Simulation summary

transition-state theory on rev-vdW-DF2//r2SCAN+rVV10 (no better than guessing on published processes) run on bare Mo(110) vs. a-Ta2O5 (4.7 OH/nm²), initial uptake of MoCl5 after the inhibitor ethanol (100 Pa; a full layer wherever it stays), precursor pressure of 10 Pa (remark: this method missed its lab check on sticking probabilities; first steps on ideal surfaces, not a film's selectivity; one patch of a glass that a learned potential made; the limits are for a further step that takes 1 s or no time; the slab has a lower form; this approach missed its lab check on selectivity; uptake on Mo(110) is rough; uptake on Ta2O5 is rough) finished: lower limit of log10 of the uptake-rate ratio Mo(110)/Ta2O5 at 250 °C = 3.5, lower limit of log10 of the uptake-rate ratio Mo(110)/Ta2O5 at 400 °C = 3.8, upper limit of log10(R_Mo(110)/R_Ta2O5) for uptake at 250 °C = 18.8, upper limit of log10(R_Mo(110)/R_Ta2O5) for uptake at 400 °C = 18.4